Simulation summary

crystal  symmetry  case  theory  result
COY3  C2/m  spin-orbit: if heavy  r2SCAN with the coupling to phonons  Sommerfeld coefficient γ (r2SCAN, SOC-corrected where applicable) 6.01 mJ/(mol K²)
Cu2H12Li4NiPd  R-3m  -  DFT (r2SCAN)  E_form -0.20 eV/atom
BiF2Sr2  I4/mmm  -  r2SCAN+rVV10  mass density 5.99 g/cm³; decomposition energy ΔEd (compound minus competing phases) -9 meV atom⁻¹; cohesion energy 4.64 eV/atom; N(EF) 0.14 per eV per atom
HgIn2Se2  P-6m2  -  r2SCAN+rVV10  E_form -0.47 eV/atom
MoV  Fd-3m  -  DFT (r2SCAN)  shear modulus of elasticity 64 GPa; Young's modulus (Y) 176 GPa
AsK3La2S2  R-3m  -  DFT (r2SCAN)  magnetization M 0.00 Bohr magnetons per atom
K2Mg3Te4  Pm  -  r2SCAN+rVV10  mass density 3.57 g/cm³; decomposition energy ΔEd (compound minus competing phases) 6 meV atom⁻¹; cohesion energy 3.07 eV/atom
Ag2Br4Cl4Na4Pb  I4/mmm  -  r2SCAN+rVV10  mass density 4.29 g/cm³; cohesion energy 3.09 eV/atom
Al3BaO6Tl  P-43m  -  DFT (r2SCAN)  mass density 3.95 g/cm³; decomposition energy ΔEd (compound minus competing phases) 67 meV atom⁻¹; cohesion energy 5.80 eV/atom
Cu4SnZn  F-43m  -  DFT (r2SCAN)  r2SCAN full-QHA average linear CTE at room temperature 28.0 10⁻⁶/K; r²SCAN fraction of the positive part of CTE(300 K) compensated by modes with γi < 0 0.00 %
H3Rh  P4/nmm  -  DFT (r2SCAN)  volume per atom 7.3 Å³ per atom
Ce2Nb3S12Ta3  R32  temperature: 300, mass of: Nb, mass: 50.9  Boltzmann equation in r2SCAN, with Nb's mass set to 50.9  mean phonon Γ/ω at room temperature (r2SCAN BTE, atomic mass of one species altered) 0.40 %; wave-like tunneling fraction of the lattice thermal conductivity at room temperature from the Boltzmann transport equation in r2SCAN with the mass of one element altered 1.09 %; Γ_4ph/Γ_total of heat-carrying phonons at room temperature (r2SCAN, BTE, mass of one element changed) 3.8 %; phonon MFP at 50% κL accumulation at room temperature from the r2SCAN BTE with the atomic mass of one element modified 66.0 nm